We ran DFT-PBEsol on Sc at the Σ13 (431)[-111] symmetric tilt grain boundary in bcc Mo (one solute atom per 1.01 nm²) (remark: only its sign in r2SCAN was checked against measurements) and found that its Rice-Wang ΔW_sep per solute, no solute migration to a better surface site after cleavage (< 0 embrittling) is -0.43 eV. When substitutional boron complexed with substitutional boron in diamond (C) (charge -1, spin 1/2, about D3d symmetry, nucleus: C with 4 C at 1.54 to 1.55 Å, 2.85 Å from the atom with the most spin, mean of 6 alike) is calculated with PBEsol on HSE06 geometries, the A_iso(¹³C) is -1.64 MHz, the anisotropic ¹³C HFC A_aniso (A∥ = A_iso + 2A_aniso) is 0.33 MHz and the net unpaired spin inside the atomic Voronoi polyhedron is 0.000 electrons. We ran r2SCAN ΔSCF on lanthanum at the aluminum position complexed with carbon at the aluminum position in corundum (Al₂O₃) (charge -1, atom: O with 1 C at 1.38 Å, 2 Al at 1.95 Å and 1 La at 2.20 Å, 1.4 Å from the defect) (remark: such values missed their lab check) and found that its ΔBE(O 1s) vs. defect-free bulk is 0.72 eV, its initial-state term of ΔEB(O 1s) (defective minus perfect crystal) is 0.98 eV and its core-hole screening component of the oxygen 1s XPS chemical shift vs. the defect-free crystal is -0.26 eV. We ran r2SCAN with half a core hole on the mean spectrum of 8 random O atoms in amorphous In-Ga oxide (In:Ga = 3:1) (defect-free, quenched sample 8, 1 eV broadening, energy scale calibrated to ZnO's measured peak) (remark: such values missed their lab check; a learned potential made the glass) and found that its O K-edge absorption onset at a cross section of 0.25 Mb is 531.54 eV, its intensity-weighted mean energy of the O K-edge absorption (528–548 eV) is 538.66 eV, its energy of the 1st of 2 peaks in the oxygen K-edge X-ray absorption spectrum is 533.9 eV and its energy of the 2nd of 2 maxima in the oxygen K-edge X-ray absorption spectrum is 539.0 eV. We ran r2SCAN on r2SCAN+rVV10 geometries on a Mo atom (bonded to 6 F, and to O of the surface) of intact adsorbed MoF6 on am-HfO₂ with a surface F concentration of 6.7 at./nm² (θ = 0.84 nm⁻²) (remark: one small patch, and a learned potential made the glass; the surface is metastable, as it has a lower form; a bond of the surface opens; less sure, as electrons probably drifted into a level that the hole pulls down) and found that its Bader charge of Mo with the core hole (hole charge included) is 2.75 e and its Bader electrons gained by the adsorbate upon core-hole creation (overestimates the charge transfer) is 0.69. We ran r2SCAN+rVV10 on rev-vdW-DF2 geometries on an ordered monolayer of the carboxylic acid C12H22O2 (R-COOH → RCOO* + H*, R = undec-10-enyl, H* on a surface anion) on ZrO₂(1̄11) (monoclinic, clean surface) (remark: this kind of calculation missed its lab check) and found that its packing density with the lower energy per molecule (2.25 vs. 4.51) is 2.25 molecules/nm². When the reaction [Ce(C₂H₃O₂)₂(H₂O)₆]⁺ ⇌ [Ce(C₂H₃O₂)₂(OH)(H₂O)₃] + 2 H₂O + H⁺ in aqueous solution (ligand, in any protonation state: acetate) is calculated with ωB97M-V/SMD//B3LYP-D4 with 12 explicit outer waters (remark: this method missed its lab check; the method's mean absolute error on like measurements is 1.6 log units), the pK_a at 25 °C is 11.6 and the standard reaction free energy ΔG° at 25 °C is 66.0 kJ mol⁻¹. We ran r2SCAN+rVV10 on Ge dangling bond back-bonded to two Ge and one O near the HfO₂/Ge(001) interface (0.4 Å into the Ge from interface 2, the lower (001) face of Ge against HfO2, total charge 0, reaction: among the atoms of Ge-H + HF, a step that breaks Ge-H, O-Hf, Hf-O, O-H and Hf-F and forms Ge-F, Hf-O and H-H) (remark: one path at one site in one model; a more direct path may be much lower; an end point may not be fully relaxed; may include a change elsewhere in the stack; more than one step, with one saddle converged; not checked against measurements) and found that its saddle-point energy measured from the neutral passivated site and a gas-phase HF molecule at infinite separation is -0.01 eV. When [Au(C₂H₂N₃)₂]- in aqueous media (linear, singlet, ligand bound by 2 ring N; ligand, in any protonation state: 1,2,4-triazole) is calculated with ωB97M-V/SMD//B3LYP-D4 with no outer waters, the Wiberg bond order of the Au–N(ring) bond is 0.41. When splitting of chemisorbed NH₂ into adsorbed NH and a hydrogen adatom on Al-terminated NiAl(100) is calculated with harmonic transition-state theory on r2SCAN+rVV10//rev-vdW-DF2 (remark: the same calculation in rev-vdW-DF2 missed its lab check on barriers), the log10(k1/s⁻¹), forward step, T = 200 °C is 0.3, the log10(k1/s⁻¹), forward step, T = 300 °C is 2.5, the log10(k1/s⁻¹), forward step, T = 400 °C is 4.2 and the log₁₀(k_−1/s⁻¹), reverse step, per site with θ = 1 for each reacting adsorbate, T = 300 °C is 5.0. We ran TASK on r2SCAN geometries on rutile GeO₂ (P42/mnm) doped with Nb on 2.08% of the Ge sites (7.5×10²⁰ cm⁻³) (regularly spaced neutral dopants, constrained to the pristine r2SCAN cell, no SO coupling) (remark: not checked against measurements; other states lie between the host-like edges) and found that its calculated Eg(doped) − Eg(undoped), taken between host-like band edges is 0.114 eV. When a Zn atom (bonded to 5 O at 1.94 to 2.32 Å) in amorphous gallium-zinc oxide (1:5 Ga:Zn) (pristine, quenched model 3) is calculated with LAK on r2SCAN geometries (remark: such values missed their lab check; a learned potential made the glass), the C_Q(⁶⁷Zn) is -20.5 MHz.